Simulation summary

Q: What does r²SCAN give for an O atom (bonded to 3 Ga at 1.82 to 1.95 Å) (the lower in coupling of 2 such) in amorphous Ga2O3 (defect-free quenched configuration #8) (remark: such values missed their lab check; a learned potential made the glass)?
A: The ¹⁷O NMR quadrupolar coupling parameter C_Q is 4.74 MHz and the quadrupole asymmetry parameter η is 0.23.

Q: What does GGA-PBEsol give for the band of the antisymmetric Si-C stretch of CH3 bonded to Si (mixed with the rock of CH3 bonded to Si; skeletal bend at Si bonded to two C, N and O; the higher in wavenumber of 2 such; one mode per cell) at the reacting site after the step SiMe2(NMe2)2 → SiMe2(NMe2)* + NMe2* on bare α-Al2O3(0001) slab (1.4 nm² supercell) (remark: other bonds also changed, which the equation doesn't show; the product may have lower forms)?
A: The avg. bond length (stretching bonds) is 1.842 Å.

Task: estimate the HSE06 on r²SCAN geometries result for an O atom (bonded to 3 In and 1 Ga at 1.90 to 2.35 Å) in amorphous oxide of In and Ga in the atomic ratio 3:1 (defect-free quenched configuration #8) (remark: such values missed their lab check; a learned potential made the glass).
Answer: ¹⁷O NMR quadrupolar coupling parameter C_Q 1.61 MHz

Q: What does harmonic transition-state theory on rev-vdW-DF2 give for the surface reaction CHCF2_ads → CCF2_ads + H_ads on single-crystal Ir(100) (remark: this method missed its lab check on barriers; the saddle has no imaginary mode on a rigid slab)?
A: The log10 of the forward rate constant in s⁻¹ at 200 °C is 6.6, the log10 of the forward rate constant in s⁻¹ at 300 °C is 7.8, the log10 of the forward rate constant in s⁻¹ at 400 °C is 8.6 and the log10(k_rev/s⁻¹) at 300 °C, per site at unit coverages is 4.0.

Task: estimate the rev-vdW-DF2//r²SCAN+rVV10 result for the reaction O-H* + SiH(NMe2)3 → O-SiH(NMe2)2* + HNMe2 (first ligand exchange) on hydroxylated monoclinic ZrO2(-111) with 2.3 singly coordinated (terminal) OH, 2.3 bridging OH and 2.3 H2O per nm² (surface cell area 1.33 nm²) (remark: r2SCAN+rVV10 missed its lab check on barriers).
Answer: activation energy from the adsorbed state 0.49 eV, saddle-point energy relative to the separated reactants -0.22 eV, reverse activation energy from the adsorbed products 1.15 eV and overall energy barrier including desorption (largest rise from any state to a later one) 0.49 eV

Task: estimate the ωB97M-V//ωB97X-D3(BJ) result for the gas-phase dissociative ionization e⁻ + ZnEt(NMe2) → ZnEt + NMe2⁺ (rearranged) + 2 e⁻ (remark: not checked against measurements).
Answer: Eth (thermochemical, 0 K) 8.65 eV

Q: What does RPBE on r²SCAN geometries give for Fe migration by the vacancy mechanism in TaC in Fm-3m (on Ta's site, paired with a vacancy of Ta) (remark: not checked against measurements)?
A: The binding energy of the solute–vacancy pair (positive values mean binding) is -0.09 eV.

Q: What does DD-RSH-CAM give for a Cr interstitial defect in galena (PbS) (remark: a lower state may be missing; spin-orbit coupling matters here, and is left out; less sure for a partly filled d or f shell; this method missed its lab check)?
A: The ε(+2/+1) − Ev is 0.44 eV and the Ec − ε(+2/+1) is 0.15 eV.

Task: estimate the r²SCAN+rVV10 result for a ferroelectric Pca2_1 Hf0.5Zr0.5O2(001) film sandwiched between W(110) electrodes under short-circuit conditions (film of 8 cation layers, cation-ordered alloy, lattice-matched bcc W, sharp interfaces and a single domain, cubic fluorite as the P = 0 reference, upward polarization, one extra O atom between bottom-counted cation planes 7 and 8, areal density (1/79) Å⁻², no net charge in the cell, plane numbering starting at the interface P points away from) (remark: not checked against measurements).
Answer: mean Bader charge per cation in cation plane 1 2.45 e, mean Bader charge per cation in cation plane 2 2.67 e, mean Bader charge per cation in cation plane 3 2.67 e, mean Bader charge per cation in cation plane 4 2.67 e, mean Bader charge per cation in cation plane 5 2.67 e and mean Bader charge per cation in cation plane 6 2.67 e

Task: estimate the RPBE at r²SCAN's lattice result for substitutional S on the Si site in 4H-SiC (4H polytype, charge +2, C3v symmetry, local vibrational mode: the 2nd highest of 3, mostly of atoms other than the defect's S, 2-fold degenerate, in a phonon gap) (remark: its lab check passed, but had no case like this).
Answer: harmonic vibrational wavenumber 688 cm-1

Q: What does r²SCAN give for a Ga atom (bonded to 4 O; 3.96 Å from the defect) at an O vacancy (charge 0; the missing O was bonded to 3 Ga; nearest metals Ga at 1.4 Å, Ga at 1.6 Å, Ga at 2.0 Å, Ga at 2.8 Å and Zn at 3.1 Å) in amorphous Ga-Zn oxide (Ga:Zn = 5:1) (remark: such values missed their lab check; a learned potential made the glass)?
A: The nuclear quadrupole coupling constant C_Q of ⁷¹Ga is 17.5 MHz and the quadrupole asymmetry parameter η is 0.25.

Task: estimate the RPBE//rev-vdW-DF2 result for CH2 adsorbed on Ru(0001) precovered with 1.3 hfac per nm² (1.59 nm² cell, hfac: hexafluoroacetylacetonate) (remark: the same calculation in rev-vdW-DF2 missed its lab check on clean surfaces).
Answer: formation energy referenced to gas-phase CH4 and H2 0.88 eV

Q: What does ωB97M-V/SMD//B3LYP-D4 give for the third transition state in the aqueous cleavage of the Si-Si bond of SiF3-Si(SiH3)2GeH3 (a cluster model of SiGe) by OH⁻ (3 further explicit waters, etchant at 1 mol/L, associative path; at this point: Si-Si breaks)?
A: The Wiberg index of the scissile Si–Si bond to the leaving group is 0.15, the partial charge on the central Si from IAO population analysis is 1.97 e and the IAO charge on the leaving Si is -0.43 e.

Q: What does r²SCAN on r²SCAN+rVV10 geometries give for a C atom (in a molecule with no bond to the surface; bonded to 2 O and C) of intact adsorbed tBuCOOH on NH2- and NH-covered beta-phase Si3N4(0001) (6.0 and 6.0 per nm², respectively) (θ = 0.67 nm⁻²)?
A: The ground-state Bader charge of C is 1.62 e.

Task: estimate the optB88-vdW//rev-vdW-DF2 result for the dissociation step *SiCl2N(CH3)2 → *N(CH3)2 + *SiCl2 on the (0001) facet of Ti5Si3 terminated by both Si and Ti (remark: not checked against measurements; the program warned about an electronic state).
Answer: reaction energy at infinite separation of the adsorbed species -0.18 eV

Task: estimate the harmonic transition-state theory on RPBE//rev-vdW-DF2 result for the reaction SiH2Cl2* → SiH2Cl* + Cl* on Si-terminated C54-TiSi2(111) precovered with 3.9 (Cp) per nm² (1.82 nm² cell) (remark: the layer has a lower arrangement that the search missed; the barrier may be too high, as the path starts above the reactants' lowest state; only an estimate, as no saddle converged; further bonds break past the saddle; the reactant is unbound in this method, so this means little).
Answer: log10 of the forward rate constant in s⁻¹ at 200 °C -3.6, log10 of the forward rate constant in s⁻¹ at 300 °C -1.0 and log10 of the forward rate constant in s⁻¹ at 400 °C 0.7

Task: estimate the HSE result for the C-Sr pair (C_O–Sr_Hf) in ordered Hf0.5Zr0.5O2 in Pc (polar orthorhombic phase, Hf and Zr in alternate (001) planes, charge -1, spin 1/2, on the O site with 2 Hf and 1 Zr at a mean 2.11 Å, about C1 symmetry, nucleus: O with 2 Hf at 2.16 to 2.46 Å and 2 Zr at 2.18 to 2.19 Å, 2.65 Å from the atom with the most spin).
Answer: l = 1 component of the spin population in the atom's PAW sphere 0.020 electrons

Q: What does r²SCAN+rVV10 give for initially unpassivated gold (111) surface with chlorine adsorbed to an areal density of 1.1 atoms/nm² (surface unit cell of 0.87 nm²) (remark: this method missed its lab check on level shifts)?
A: The WF is 5.44 eV and the Φ(modified) − Φ(unmodified) is 0.17 eV.

Task: estimate the r²SCAN with half a core hole result for an O atom (neighbours In at 2.11 Å (which has 5 O), In at 2.12 Å (6 O), In at 2.29 Å (5 O), In at 2.57 Å (6 O); 2.57 Å from the defect) at an O vacancy (charge 0; the missing O was bonded to 3 In; nearest metals In at 1.6 Å, In at 1.9 Å, In at 2.3 Å, In at 3.3 Å and In at 3.5 Å) in amorphous oxide of In and Ga in the atomic ratio 2:1 (smeared by 1 eV, energy axis anchored to the peak position measured for ZnO) (remark: not checked against measurements; a learned potential made the glass).
Answer: O K-edge absorption intensity at the top of peak 1 of 4 (as a cross section) 1.02 Mb, O K-edge XANES peak height (absolute cross section, 2nd of 4 peaks) 0.96 Mb, σ_abs at the 3rd of 4 O K-edge peaks 0.75 Mb and maximum cross-section of the 4th of 4 peaks in the O K-edge absorption spectrum 0.35 Mb

Task: estimate the r²SCAN+rVV10 result for the reaction 1/2 Cl2(g) → Cl(surface) on Cl-covered ZrN(100) at a coverage of 9.5 Cl atoms/nm², starting from the clean surface (surface unit cell of 0.84 nm²) (remark: not checked against measurements).
Answer: average ΔE of reaction over the coverage range from zero to the present coverage -2.95 eV and average reaction energy from 7.2 per nm² to this coverage -2.54 eV

Task: estimate the r²SCAN result for near-interface oxygen vacancy in a-Al2O3/a-SiO2 (0.9 Å into the amorphous SiO2 from interface 1, total charge 0, reaction: Si-Si + H2O → Si-OH + H-Si) (remark: one path at one site in one model; an end point may not be fully relaxed; more than one step, with one saddle converged; not checked against measurements).
Answer: transition-state energy relative to the isolated neutral site and gas-phase H2O 1.61 eV

Task: estimate the PBEsol on HSE06 geometries result for substitutional Cr on the Mg site in MgO (charge +2, spin 1, about C2h symmetry, nucleus: Cr with 6 O at 1.92 to 1.99 Å, part of the defect and with the most spin).
Answer: Voronoi spin population of the atom 1.896 electrons

Q: What does rev-vdW-DF2//r²SCAN+rVV10 give for the removal of one surface atom as AsBr3(g) on Br-covered GaAs(110) at a coverage of 5.9 Br atoms/nm², starting from the clean surface (surface unit cell of 1.35 nm²) (remark: not checked against measurements; a rebuilt layer, which a real surface needn't reach; an upper bound)?
A: The lowest removal energy found among the sites, with any ligands supplied by the surface is 3.47 eV.

Q: What does HSE give for substitutional Nb on the La site in cubic La2O3 in Ia-3 (24d site, coordinated by 6 O at 2.45 Å on average, elemental reservoirs) (remark: a hybrid suits this metal reservoir poorly; not checked against measurements)?
A: The formation energy (charge -2, Fermi level at VBM) is 13.59 eV.